First-principles data

Calculations on Tl2PaCl6 [P2_1/c] with r2SCAN+rVV10 shifted to the HSE06 gap yield a refractive index n (λ → ∞) of 1.84, an ε_inf of 3.40, a n at 589 nm of 1.88, a birefringence in the long-wavelength limit of 0.007, a 589 nm birefringence of 0.008 and an Abbe value of 36.
Calculations on C6H16Cu2F4N2O6P2 [P21/c] with r2SCAN+rVV10 shifted to the HSE06 gap yield a refractive index n (λ → ∞) of 1.53, an ε_inf of 2.33, a n at 589 nm of 1.54, a birefringence in the long-wavelength limit of 0.028, a 589 nm birefringence of 0.032 and an Abbe value of 73.